{"compound": "ilmenite-type lithium niobate", "system": "+0.75% [1-100] uniaxial strain", "method": "HSE06 hybrid DFT", "⟨ε_⊥⟩ [%]": -0.211}
{"compound": "MnPt7Si2", "space_group": "I4/mmm", "system": "-3% uniaxial strain along [001]", "method": "DFT (PBEsol)", "⟨ε_⊥⟩ [%]": 1.115}
{"compound": "Ta5C3P2", "space_group": "R-3m", "system": "+1.5% uniaxial strain along [0001]", "method": "r2SCAN meta-GGA", "⟨ε_⊥⟩ [%]": -0.514}
{"compound": "Ti5Mo3", "space_group": "#123", "system": "-2.25% [001] uniaxial strain", "method": "r2SCAN meta-GGA", "⟨ε_⊥⟩ [%]": 0.798}
{"compound": "Zr6CrSb2", "space_group": "#189", "system": "-1.5% [1-100] uniaxial strain", "method": "r2SCAN meta-GGA", "⟨ε_⊥⟩ [%]": 0.632}
{"compound": "Pt2Cu3Ga2", "space_group": "#160", "system": "+3% [0001] uniaxial strain", "method": "r2SCAN meta-GGA", "⟨ε_⊥⟩ [%]": -0.941}
{"compound": "LaCr2Si2", "space_group": "#139", "system": "+0.8% [110] uniaxial strain", "method": "DFT (PBEsol)", "⟨ε_⊥⟩ [%]": -0.193}
{"compound": "CrFe5Al2", "space_group": "#139", "system": "+2.4% [001] uniaxial strain", "method": "DFT (PBEsol)", "⟨ε_⊥⟩ [%]": -0.915}
{"compound": "Zr3Pd5", "space_group": "#123", "system": "+2.25% [110] uniaxial strain", "method": "r2SCAN meta-GGA", "⟨ε_⊥⟩ [%]": -0.568}
{"compound": "MgCN2 (magnesium cyanamide)", "space_group": "#166", "system": "-1% [0001] uniaxial strain", "method": "HSE06 hybrid DFT", "⟨ε_⊥⟩ [%]": 0.310}
{"compound": "In2AlSb3", "space_group": "#139", "system": "-1.5% [110] uniaxial strain", "method": "r2SCAN meta-GGA", "⟨ε_⊥⟩ [%]": 0.327}
{"compound": "Zr2FeIr2CoAl2", "space_group": "#115", "system": "+1.5% [001] uniaxial strain", "method": "DFT (PBEsol)", "⟨ε_⊥⟩ [%]": -0.546}
{"compound": "V3Cr4", "space_group": "#148", "system": "+0.5% [0001] uniaxial strain", "method": "r2SCAN meta-GGA", "⟨ε_⊥⟩ [%]": -0.209}
{"compound": "Ga4Al4Te3SeS4", "space_group": "#156", "system": "-3% [11-20] uniaxial strain", "method": "HSE06+D3", "⟨ε_⊥⟩ [%]": 0.707}
{"compound": "InGa5AsSb5", "space_group": "#156", "system": "+1.2% [0001] uniaxial strain", "method": "r2SCAN meta-GGA", "⟨ε_⊥⟩ [%]": -0.210}
{"compound": "BaRu2SiP", "space_group": "#107", "system": "-1% [001] uniaxial strain", "method": "r2SCAN meta-GGA", "⟨ε_⊥⟩ [%]": 0.181}
{"compound": "Ge3Bi2Te6", "space_group": "#160", "system": "+1.5% [11-20] uniaxial strain", "method": "r2SCAN+rVV10", "⟨ε_⊥⟩ [%]": -0.501}
{"compound": "YLuAl2O6", "space_group": "#164", "system": "+1% [1-100] uniaxial strain", "method": "r2SCAN meta-GGA", "⟨ε_⊥⟩ [%]": -0.314}
{"compound": "USb2 (uranium diantimonide)", "space_group": "#129", "system": "+1.5% [110] uniaxial strain", "method": "DFT (PBEsol)", "⟨ε_⊥⟩ [%]": -0.275}
{"compound": "rhombohedral bismuth telluride", "space_group": "#166", "system": "+1.6% [0001] uniaxial strain", "method": "HSE06+D3", "⟨ε_⊥⟩ [%]": -0.294}
{"compound": "Pb3SnSe2Te2", "space_group": "#123", "system": "-0.75% [110] uniaxial strain", "method": "r2SCAN meta-GGA", "⟨ε_⊥⟩ [%]": 0.050}
{"compound": "W6PtRh", "space_group": "#123", "system": "+2% [001] uniaxial strain", "method": "r2SCAN meta-GGA", "⟨ε_⊥⟩ [%]": -0.786}
{"compound": "In2Ga2N3As", "space_group": "#156", "system": "+0.8% [0001] uniaxial strain", "method": "r2SCAN meta-GGA", "⟨ε_⊥⟩ [%]": -0.208}
{"compound": "D019 Fe3Ga", "system": "+2% [0001] uniaxial strain", "method": "DFT (PBEsol)", "⟨ε_⊥⟩ [%]": -0.384}